Simulation summary

- zircon-type HfSiO4, (H(i) + La(Hf)) complex, in its lowest form at each charge: DD-r2SCAN (remark: not checked against measurements) (+2/+1) CTL above the VBM 0.81 eV, ∂(ε(+2/+1) − E_VBM)/∂P -8 meV/GPa, d[E_C − ε(+2/+1)]/dP 32 meV/GPa
- the first intermediate in the aqueous cleavage of the B-O bond of B(OH)2-OSi(OH)3 (a cluster model of borosilicate glass) by HF, 1 further explicit water, etchant at 1 mol/L, associative path; at this point: adduct: B3LYP-D4/C-PCM B–O distance to the leaving group 1.462 Å, internuclear separation R(B–F) of the new bond 1.539 Å, bond angle between the newly attached and departing groups 104 deg